Calculated properties

compound; symmetry; method; result
InGa₃N₄; No. 156; PBE; "elastic constant C33 322.8 GPa; elastic constant C44 69.60 GPa; Poisson's ratio (Hill average) 0.270; Vickers hardness (empirical estimate) 12.64 GPa; longitudinal speed of sound in a polycrystal 6.564 km/s; transverse speed of sound in a polycrystal 3.685 km/s"
PbSiGe₂; No. 115; optB88-vdW; "elastic constant C33 72.36 GPa; elastic constant C44 33.52 GPa; Poisson's ratio (Hill average) 0.261; longitudinal speed of sound in a polycrystal 3.815 km/s; transverse speed of sound in a polycrystal 2.168 km/s; elastic Debye temperature 237.0 K"
wurtzite boron arsenide; No. 186; LDA; "elastic constant C33 394.8 GPa; elastic constant C44 111.9 GPa"
Sn₂SSe₃; No. 156; LDA; "elastic constant C33 31.73 GPa; elastic constant C44 11.78 GPa"